Computed values

TASK gives a neutral vacancy on the F sublattice (V_F) in a sheet of ZrP2O6F2 (simulation box of 33 atoms) (remark: doubtful) a conduction band minimum below the vacuum level of 3.40 eV.
r2SCAN gives a (010) slab of triclinic RbCdGeAs2 (P-1) (film 15.6 angstroms in thickness) a conduction band minimum below the vacuum level of 2.62 eV.
r²SCAN+D4 gives a (10-10) slab of trigonal MgZn2F6 (P-31m) (film 17.7 angstroms in thickness) a conduction band minimum below the vacuum level of 2.87 eV.
SCAN predicts that a nanosheet of orthorhombic ordered GeSe0.5Te0.5 (Pmc21) (1 layer thick) (remark: doubtful) has a conduction band minimum below the vacuum level of 3.42 eV.
HSE06 predicts that a (110) slab of cubic Ra2LaOsO6 (Fm-3m) (film 12.2 angstroms in thickness) (remark: not the ground state) has a conduction band minimum below the vacuum level of 2.70 eV.
HSE06 gives a (010) slab of monoclinic Sr2Bi2O2Se3 (C2/m) (film 4.1 angstroms in thickness) a conduction band minimum below the vacuum level of 2.56 eV.
revTPSS predicts that a sheet of PoHgSe2 (C2/m) (1 layer) has a conduction band minimum below the vacuum level of 3.77 eV.
HSEsol gives a nanosheet of GeRhTe3 a conduction band minimum below the vacuum level of 4.22 eV.
PBEsol predicts that a (110) slab of tetragonal Ag2SiAs2 (I-42d) (film 9.6 angstroms in thickness) has a conduction band minimum below the vacuum level of 4.06 eV.
r2SCAN predicts that a (010) slab of monoclinic K2CdSbH (P21/m) (film 9.6 angstroms in thickness) has a conduction band minimum below the vacuum level of 1.80 eV.
HSE06 predicts that a (11-20) slab of rhombohedral NaScS2 (R-3m) (film 3.7 angstroms in thickness) has a conduction band minimum below the vacuum level of 2.58 eV.
HSEsol predicts that the (11-20) surface of MgZn3SSe3 (P3m1) (7.9 Å film) has a conduction band minimum below the vacuum level of 3.36 eV.
PBEsol gives a (001) slab of cubic CaSnF6 (Fm-3m) (film 12.7 angstroms in thickness) a conduction band minimum below the vacuum level of 4.15 eV.
MGGAC predicts that a (100) slab of orthorhombic Ra2PdO3 (Immm) (film 7.9 angstroms in thickness) has a conduction band minimum below the vacuum level of 1.64 eV.
HISS gives a (101) film of Ca3W2N6 (about 8 Å thick (on the ordered crystal's own axes)) (remark: doubtful: this k-mesh is coarse for a metal) a conduction band minimum below the vacuum level of 3.02 eV.
LDA gives a (010) slab of monoclinic Ge3SSeTe (Cm) (film 7.9 angstroms in thickness) a conduction band minimum below the vacuum level of 4.33 eV.